Simulation summary

[r2SCAN+D3(BJ)] Ag8MgSr3 (Cm, No. 8), neutral native strontium interstitial, supercell size: 36 atoms (remark: doubtful: a label or description may not fit the structure that was computed): density of states within about 0.4 eV of the Fermi energy = 0.467 states/eV per atom
[r²SCAN] CrTi2N3 (P-3m1, No. 164), neutral nitrogen monovacancy (site 2 of 3), supercell size: 48 atoms: density of states within about 0.4 eV of the Fermi energy = 0.340 states/eV per atom, spin polarization near E_F = -22.59 %, M_tot per cell = 16.5 μB, maximum local spin moment = 2.390 μB
[rev-vdW-DF2] diplatinum silicide (P31m, No. 157), zinc-for-platinum substitution (11-fold site), site fraction 1/18: density of states within about 0.4 eV of the Fermi energy = 0.145 states/eV per atom
[GFN1-xTB (tight binding)] Mo3TiSe8 (Pmm2, No. 25), neutral selenium monovacancy (site 3 of 4), supercell size: 48 atoms (remark: doubtful: it relaxed to a cell whose proportions differ from the given one's by over 8%): density of states within about 0.4 eV of the Fermi energy = 0.526 states/eV per atom
[optPBE-vdW] GaZn8Ag2 (C2/m, No. 12): density of states within about 0.4 eV of the Fermi energy = 0.279 states/eV per atom
[PBEsol] Sc5Se4 (I4/m, No. 87), tellurium-for-selenium substitution, site fraction 1/12: density of states within about 0.4 eV of the Fermi energy = 0.817 states/eV per atom
[r²SCAN] ZnIrLaCa (C2, No. 5): density of states within about 0.4 eV of the Fermi energy = 0.617 states/eV per atom
[r2SCAN+D3(BJ)] Mo3Ta2S10 (Cm, No. 8): density of states within about 0.4 eV of the Fermi energy = 0.324 states/eV per atom
[HSE12s] L12 Rh3Ta, magnesium-for-tantalum substitution, site fraction 1/8: density of states within about 0.4 eV of the Fermi energy = 0.384 states/eV per atom
[BEEF-vdW] USbTe (P4/nmm, No. 129), neutral antisite antimony on the tellurium sublattice, supercell size: 24 atoms: density of states within about 0.4 eV of the Fermi energy = 1.495 states/eV per atom, spin polarization near E_F = 83.03 %, M_tot per cell = 20.48 μB, maximum local spin moment = 2.577 μB
[vdW-DF3-opt1] Pt3V2 (I4/mmm, No. 139): density of states within about 0.4 eV of the Fermi energy = 0.831 states/eV per atom
[r2SCAN+SOC] Rh5Sc2B2Ge (P4/mbm, No. 127), zirconium-for-scandium substitution, site fraction 1/8: density of states within about 0.4 eV of the Fermi energy = 0.256 states/eV per atom
[LDA] Zn4Au3Ba2Ge (P-4m2, No. 115), silver-for-gold substitution (5-fold site), Ag doping level: 16.7%: density of states within about 0.4 eV of the Fermi energy = 0.471 states/eV per atom
[vdW-DF3-opt2] Cd5Rh2 (Pbam, No. 55): density of states within about 0.4 eV of the Fermi energy = 0.405 states/eV per atom
[LDA] Zr2Ti3NbN6 (Pmm2), neutral Ti-on-Zr antisite (site 2 of 2), 48-atom cell: density of states within about 0.4 eV of the Fermi energy = 0.414 states/eV per atom
[HSE06] RuHfGe (Cc, No. 9): density of states within about 0.4 eV of the Fermi energy = 0.251 states/eV per atom
[r2SCAN+rVV10] V3Ti2ZrC6 (C2/m, No. 12), molybdenum-for-titanium substitution, site fraction 1/4: density of states within about 0.4 eV of the Fermi energy = 0.412 states/eV per atom
[r²SCAN] SnAuBa (P6_3/mmc, No. 194), lead-for-tin substitution, site fraction 1/8: density of states within about 0.4 eV of the Fermi energy = 0.789 states/eV per atom
[PBEsol] CaYAuSn (F-43m), Zr substituting for Ca, 12.5% Zr: density of states within about 0.4 eV of the Fermi energy = 0.469 states/eV per atom
[r²SCAN] AlLa5Mg4 (P4/mmm, No. 123), neutral antisite aluminum on the magnesium sublattice (14-fold site), supercell size: 40 atoms: density of states within about 0.4 eV of the Fermi energy = 0.913 states/eV per atom
[r²SCAN] Pt7MnSr2P3 (F222, No. 22): density of states within about 0.4 eV of the Fermi energy = 0.366 states/eV per atom, spin polarization near E_F = 8.25 %, maximum local spin moment = 4.363 μB
[PBEsol] La4CaTe5 (I4/m, No. 87), neutral native tellurium interstitial, supercell size: 30 atoms: density of states within about 0.4 eV of the Fermi energy = 0.534 states/eV per atom
[mBEEF] W3V8Hf (P3m1, No. 156): density of states within about 0.4 eV of the Fermi energy = 0.714 states/eV per atom
[HSE06] Ca2CuO3 (Immm), Mg substituting for Cu, 1 in 5: density of states within about 0.4 eV of the Fermi energy = 0.062 states/eV per atom
[r²SCAN] Hf3C2Sb (P6_3/mmc, No. 194), neutral native hafnium interstitial, supercell size: 36 atoms: density of states within about 0.4 eV of the Fermi energy = 0.332 states/eV per atom
[HSE06] AlCuTi2 (P3m1, No. 156), neutral titanium monovacancy (site 4 of 4), supercell size: 32 atoms: density of states within about 0.4 eV of the Fermi energy = 0.546 states/eV per atom
[HSEsol] titanium(III) sulfide (P-31c, No. 163): density of states within about 0.4 eV of the Fermi energy = 0.365 states/eV per atom
[PBEsol] FePd3 (P63/mmc), Ru substituting for Fe, 1 in 6: density of states within about 0.4 eV of the Fermi energy = 0.970 states/eV per atom, spin polarization near E_F = -30.84 %, M_tot per cell = 23.59 μB, maximum local spin moment = 3.333 μB
[r²SCAN] Sc4CP2 (Pbam, No. 55): density of states within about 0.4 eV of the Fermi energy = 0.619 states/eV per atom
[PBEsol] Bi2Pt3Se2 (I2_13, No. 199), phosphorus-for-selenium substitution, site fraction 1/8: density of states within about 0.4 eV of the Fermi energy = 0.309 states/eV per atom
[rev-vdW-DF2] Zr2N2Te (P-3m1, No. 164): density of states within about 0.4 eV of the Fermi energy = 0.128 states/eV per atom
[r2SCAN+SOC] In2AgAuPd (P3m1, No. 156): density of states within about 0.4 eV of the Fermi energy = 0.372 states/eV per atom